Task: estimate the DFT-r2SCAN result for C interstitial at the (101) twin boundary in MnP-type NiSi (most favorable segregation site, 1 solute per 1.01 nm²).
Answer: atoms-in-molecules (AIM) charge of the C solute atom -2.69 e